DFT results

| crystal | case | theory | d_min(Cu-Al) at the Cu solute [Å] | site volume of the Cu solute from Voronoi tessellation [Å3] |
|---|---|---|---|---|
| copper at the Σ5 (210)[001] symmetric tilt grain boundary in fcc aluminum | most stable site, one solute atom per 0.89 nm² | DFT (r2SCAN) | 2.43 | 13.2 |